DFT results

Crystal, System, Theory, C-H bond length (min) [angstrom], Length of the longest carbon–hydrogen bond [angstrom], C-C bond distance [angstrom], z coordinate relative to the highest non-hydrogen atom of the slab without adsorbate [angstrom]
(101)-oriented α-cristobalite SiO2 with a single-silanol surface concentration of 4.9 × 10¹⁴ cm⁻², "C atom (in a molecule with no bond to the surface; bonded to 2 H and 2 C; one of 2 alike) of intact adsorbed BuNH2, surface coverage 0.61 nm⁻²", r2SCAN+rVV10, 1.09, 1.10, 1.52, 1.8